According to PBE0-D3(BJ)//ωB97X-D3(BJ), gaseous CF3COMe (name: 1,1,1-trifluoroacetone) (remark: this method's mean absolute error is over its lab check's limit) has an adiabatic electron affinity of 0.27 eV.

According to rev-vdW-DF2, gaseous Cu(C9H13N2)2 (C9H13N2 has SMILES C(=C1CCC[N-]1)C1=NCCC1) (from the crystal with space group C2/c, 4 formula units per primitive cell) has a magnitude of the molecular dipole of 0.01 D and an average Cu-N bond distance of 1.958 Å.

According to r²SCAN, H interstitial in 10:1:1 (In:Ga:Zn) amorphous In-Ga-Zn oxide (177-atom sample no. 1) (remark: a learned potential made the glass; the activation energy is too high, to judge by measurements) has a percolation threshold energy for long-range hopping above the most stable site, charge state +1 of 1.66 eV.

According to transition-state theory on rev-vdW-DF2//r2SCAN+rVV10, tetrakis(dimethylamido)hafnium adsorbed on a full inhibitor layer of trimethoxy(propyl)silane (bound by Si(nPr)(OMe)3 → SiC5H13O2* + CH2O* + ½ H2; 2.0 per nm²) on pristine W(110) (1.48 nm² cell) (remark: not checked against measurements; the inhibitors move aside, over an unknown barrier; with estimated vibrations) has a log10 of the molecular desorption rate constant in s⁻¹ at 150 °C of 11.7.

At the r2SCAN+rVV10 level, a rearranged, initially bare monoclinic HfO2(001) surface at an adsorbed HCl coverage of 11.4 nm⁻² (1.05 nm² cell) (remark: a rebuilt layer, which a real surface needn't reach; from a provisional projection) shows a mean pre-modification ICOHP of the unbroken back bonds to O for a lifted surface Hf atom that binds 4 added Cl of -7.50 eV and a mean ICOHP of unbroken Hf–O backbonds after surface modification (lifted surface Hf bound to 4 added Cl) of -3.76 eV.

At the RPBE level, lithium metatantalate (LiTaO3) in R3c, rhombohedral (LiNbO3-type structure, in shear on (01-12) along [01-1-1], other stresses relaxed) shows a Cauchy shear stress τ under 1.4% shear deformation of 1.05 GPa, a Cauchy shear stress τ under 3.5% shear deformation of 2.58 GPa, a Cauchy shear stress τ under 5.2% shear deformation of 3.81 GPa, a Cauchy shear stress τ under 6.1% shear deformation of 4.41 GPa, a Cauchy shear stress τ under 7% shear deformation of 5.00 GPa and a Cauchy shear stress τ under 8.8% shear deformation of 6.08 GPa.

At the RPBE//rev-vdW-DF2 level, Ta(NH2)(HF)F4 adsorbed on N-terminated ε-TaN(10-11) (remark: the same calculation in rev-vdW-DF2 missed its lab check; some starts fell apart, so it may be short-lived) shows a formation energy ΔE_f with respect to solid tantalum and gaseous HF, NH3 and H2 of -6.82 eV.

According to HISS, a single H2O inserted into amorphous In-Ga-Zn oxide (3:2:1 cation ratio) as an intact molecule or an OH pair (at a site beside a void where it rests at charge 0 as two hydroxyls, with O bonded to Ga at 1.96 Å, In at 2.11 Å, and O bonded to Ga at 2.01 Å, Zn at 2.15 Å, In at 2.28 Å, Fermi level at the conduction band minimum, against water vapour) (remark: a learned potential made the glass; not checked against measurements, and a related check on crystals missed; without dispersion; one site in one model) has an E^f (q = 0) of -1.38 eV.

According to HSE06, an Ir-for-Zr substitution (Ir_Zr) in monoclinic zirconium(IV) oxide has a PL FWHM (300 K, electron capture, initial charge 0) of 0.61 eV.

At the PBEsol level, wurtzite Ga0.75Sc0.25N with Y on 12.5% of the cation sites (stress-free, one quasi-random Ga30Sc12Y6N48 cell, uniform polarization reversal through the layered hexagonal structure) (remark: not checked against measurements) shows a transition-state energy for polarization switching, relative to the initial polar state of 167.0 meV per formula unit and a relative energy of the reversed state (initial state = 0, dopants not redistributed) of 3.1 meV per formula unit.

According to r2SCAN-D4//ωB97X-D3(BJ), the gas-phase dissociative ionization e⁻ + Mo(CO)4(NMe3) → Mo(CO)3(NMe3) + CO⁺ + 2 e⁻ (remark: not checked against measurements) has a thermodynamic threshold (T = 0 K) of 15.52 eV.

According to r²SCAN, the 102 O atoms in a-In–Ga–Zn–O with cation ratio In:Ga:Zn = 1:4:1 (defect-free, quenched sample 1) (remark: not checked against measurements; a learned potential made the glass) has an initial-state O 1s core-level shift (CLS) averaged over the 4 sites bonded to 1 In, 2 Ga and 1 Zn and referenced to the mean binding energy of all O sites of 0.30 eV, a site-averaged O 1s binding energy shift ΔE_B without final-state effects for the 3 atoms with a first coordination shell of 1 In and 3 Ga, relative to the overall O average of 0.30 eV, an initial-state O 1s core-level shift (CLS) averaged over the 7 sites bonded to 1 In, 1 Ga and 1 Zn and referenced to the mean binding energy of all O sites of -0.25 eV and an initial-state O 1s core-level shift (CLS) averaged over the 3 sites bonded to 1 In, 1 Ga and 2 Zn and referenced to the mean binding energy of all O sites of 0.10 eV.

At the r²SCAN level, an interstitial O atom (O_i) in fcc copper (in the lowest form on its migration path) (remark: the same calculation in PBEsol missed its lab check) shows a one third of the trace of the isotropic elastic dipole tensor, Tr(P)/3 (positive if the defect expands the lattice) of 11.5 eV.

According to HSE06//r2SCAN+rVV10, H-covered Ge(100) at 4.7 H atoms/nm², starting from the clean p(2×2) buckled-dimer surface (1.28 nm² cell) (remark: r2SCAN+rVV10 missed its lab check on level shifts) has a shift of the vacuum level from the unmodified surface, relative to the potential deep in the slab of -0.09 eV.

At the r²SCAN level, Co on N's site in TiAlN2 in I41/amd (an ordered alloy) (remark: not checked against measurements) shows a dissolution energy of Co with bulk Co and N2 as reference states of 7.75 eV.

At the CCSD(T)//ωB97X-D3(BJ) level, the gas-phase dissociation Hacnac → acnac + H (parent molecule: 4-methylamino-3-penten-2-one, acnac: the neutral radical of the 4-methylamino-3-penten-2-onato ligand) (remark: not checked against measurements) shows a dissociation energy at 0 K of 4.04 eV.

According to harmonic transition-state theory on optB88-vdW//rev-vdW-DF2, the reaction SiCl2I* → SiClI* + Cl* on Si-terminated PtSi(011) (axes b < a < c) (remark: the same calculation in rev-vdW-DF2 missed its lab check on barriers) has a 200 °C forward rate constant, log10(k/s⁻¹) of 8.8, a 300 °C forward rate constant, log10(k/s⁻¹) of 9.5, a 400 °C forward rate constant, log10(k/s⁻¹) of 9.9 and a log10 of the site-normalized backward rate constant in s⁻¹ at unit coverages, 300 °C of 6.0.

According to scalar-relativistic LDA, an isolated pair of neutral Ar and Au atoms (lowest electronic state found, classical scattering by the repulsive part of the potential, by centre-of-mass energy) (remark: not checked against measurements) has a transport cross section at 100 eV of 4.30 Å², a transport cross section at 300 eV of 2.69 Å², a transport cross section at 1000 eV of 1.49 Å² and a transport cross section at 3000 eV of 0.769 Å².

At the r2SCAN-D4//PBE0-D3(BJ) level, the gas-phase reaction MoO(NEtMe)4 → MoO(NEtMe)3 + NEtMe (remark: not checked against measurements) shows a reaction enthalpy for bond cleavage at 298 K of 159.2 kJ/mol.

At the PBEsol + Boltzmann transport with a constant mean free path level, Sr1 Zn5 in P6/mmm, hexagonal (r2SCAN structure) (remark: not checked against measurements) shows an orbital MR (B ⊥ I, Bλ = 100 T nm, three-axis average) of 2.8 %, an orbital MR (B ⊥ I, Bλ = 1000 T nm, three-axis average) of 61 %, a relative resistivity change from orbital motion in a longitudinal magnetic field, averaged over three axes at Bℓ = 100 T nm of 1.1 % and a relative resistivity change from orbital motion in a longitudinal magnetic field, averaged over three axes at Bℓ = 1000 T nm of 18 %.

According to PBE0-D3(BJ)//ωB97X-D3(BJ), the gas-phase dissociative ionization e⁻ + AlCl(NEtMe) → Al(NEtMe)⁺ + Cl + 2 e⁻ (remark: not checked against measurements) has a thermodynamic threshold (T = 0 K) of 11.03 eV.

At the r²SCAN level, a Zn atom (bonded to 4 O at 1.92 to 2.04 Å) in a-In–Ga–Zn–O with cation ratio In:Ga:Zn = 4:1:1 (defect-free, quenched sample 1) (remark: such values missed their lab check; a learned potential made the glass) shows a nuclear quadrupole coupling constant C_Q of ⁶⁷Zn of -16.8 MHz and an asymmetry parameter of the nuclear quadrupole interaction of 0.58.

According to r2SCAN + Landauer transport, C substituting for Si at the (011) twin boundary in C54 TiSi2 (3.53 solute atoms per nm², with a the shortest axis and c the longest) (remark: this method missed its lab check on pure metals' clean boundaries) has an excess specific resistance relative to the clean boundary of 0.174 fΩ m², an areal resistance of 0.997 fΩ m², an average electron reflection coefficient of 37.9 % and a Landauer G/A of 0.3801 ×10¹⁵ S/m².

At the r²SCAN level, Zn on N's site in HfN in Fm-3m (remark: not checked against measurements) shows a dissolution energy of Zn with bulk Zn and N2 as reference states of 6.85 eV.

At the HSE06 level, Zr5Pb3Si in P63/mcm (r2SCAN structure) shows a mean Fermi velocity v_F of 3.95 ×10⁵ m/s.

At the r²SCAN level, an O atom (neighbours Ga at 1.85 Å (which has 4 O), Ga at 1.85 Å (3 O), Zn at 1.96 Å (4 O); 3.36 Å from the defect) at an O vacancy (charge +1; the missing O was bonded to 3 Ga; nearest metals Ga at 1.8 Å, Ga at 2.0 Å, Ga at 2.1 Å, Zn at 3.3 Å and Zn at 3.6 Å) in a-Ga-Zn-O (cation ratio Ga:Zn = 1:1) (remark: a learned potential made the glass; this form is never the stable one in HSE06) shows an integrated s spin density within the atom's PAW sphere of 0.008 electrons and an on-site p spin magnetisation within the PAW radius of 0.065 electrons.

At the rev-vdW-DF2 level, Al(CH3CH(CH2)CH3)(CH3)(ad) dissociation to Al(CH3CH(CH2)CH3)(ad) + CH3(ad) over Al3Ti(110) with Al termination (remark: this method puts whole depositions too far uphill) shows an energy of reaction with all species adsorbed separately of 0.04 eV.

According to ωB97X-D3(BJ), gaseous ZrF(NMe2)2⁻ (singlet, anion of: bis(dimethylamido)fluorozirconium) has a Zr–F separation of 1.962 Å, a Zr–N distance (center to ligand) of 2.063 Å, a F-Zr-N bond angle of 118 deg and a N-Zr-N bond angle of 124 deg.

At the CCSD(T)//PBE0-D3(BJ) level, the gas-phase reaction In(OEt)3 + NH3 → In(NH2)(OEt)2 + EtOH (remark: not checked against measurements) shows a ΔrH(298 K) of 17.0 kJ/mol.

At the optB88-vdW//rev-vdW-DF2 level, cyclo[CH(SiH2)CHCHCHCH] adsorbed on Ni-terminated δ-Ni2Si(100) (axes b < a < c) (remark: the same calculation in rev-vdW-DF2 missed its lab check) shows a formation energy E_f with respect to gaseous SiH4, CH4 and H2 of 3.30 eV.

At the DLPNO-CCSD(T)/CBS//B3LYP-D4 plus ωB97M-V/SMD solvation with no outer waters and a literature proton hydration energy level, [AlCl(H2O)5]2+ = [AlCl(OH)(H2O)4]+ + H+ (aqueous) (remark: the same calculation in ωB97M-V/SMD missed its lab check; the method's mean absolute error on like measurements is 4.4 log units) shows an acid ionization constant (pK_a) at 25 °C of 0.4.

At the HSE06 level, the polar o-phase of Hf0.5Zr0.5O2 (Pca2_1) with Sn substituting 6.25% of the cations and 3.12% of the O sites left vacant without charge compensation (stress-free, one quasi-random Hf15Zr15Sn2O62 cell) (remark: not checked against measurements) shows an average clamped static dielectric constant of 23.7, a mean high-frequency relative permittivity of 4.71, a static dielectric constant along the long a axis at fixed strain of 21.1, a clamped static relative permittivity along b of 24.9 and a clamped static relative permittivity along the polar axis c of 25.2.